Calculated properties

orthorhombic dipotassium hexafluorozirconate (No. 63)
functional: DFT (r2SCAN)
remark: has imaginary modes; without LO-TO splitting
highest Γ-point phonon frequency: 542 1/cm

C16 Zr2Ni (I4/mcm)
functional: DFT (r2SCAN)
remark: without LO-TO splitting
highest Γ-point phonon frequency: 207 1/cm

monoclinic strontium calcium iridium oxide (Sr$_{3}$CaIr$_{2}$O$_{9}$) (No. 14)
functional: DFT (r2SCAN)
remark: without LO-TO splitting
highest Γ-point phonon frequency: 767 1/cm

monoclinic strontium gallium phosphide (Sr$_{3}$Ga$_{2}$P$_{4}$) (No. 15)
functional: DFT (r2SCAN)
remark: without LO-TO splitting
highest Γ-point phonon frequency: 348 1/cm

triclinic GaPO$_{3}$Se (No. 1)
functional: DFT (r2SCAN)
remark: without LO-TO splitting
highest Γ-point phonon frequency: 1058 1/cm

hexagonal dysprosium platinum arsenide (DyPtAs) (No. 194)
functional: DFT (r2SCAN)
remark: without LO-TO splitting
highest Γ-point phonon frequency: 218 1/cm

monoclinic silver bismuth oxide (AgBiO$_{2}$) (No. 11)
functional: r2SCAN+rVV10
remark: without LO-TO splitting
highest Γ-point phonon frequency: 580 1/cm

Ca2ZnP2 (Cmc21)
functional: DFT (r2SCAN)
remark: without LO-TO splitting
highest Γ-point phonon frequency: 302 1/cm

Na2PdSe2 (Cmc21)
functional: DFT (r2SCAN)
remark: without LO-TO splitting
highest Γ-point phonon frequency: 237 1/cm

trigonal GeSb$_{4}$Te$_{6}$S (No. 164)
functional: r2SCAN+rVV10
remark: without LO-TO splitting
highest Γ-point phonon frequency: 218 1/cm

tetragonal cobalt gallium selenide (CoGa$_{2}$Se$_{4}$) (No. 82)
functional: DFT (r2SCAN)
remark: without LO-TO splitting
highest Γ-point phonon frequency: 250 1/cm

orthorhombic AsPS$_{3}$ (No. 46)
functional: r2SCAN+rVV10
remark: without LO-TO splitting
highest Γ-point phonon frequency: 675 1/cm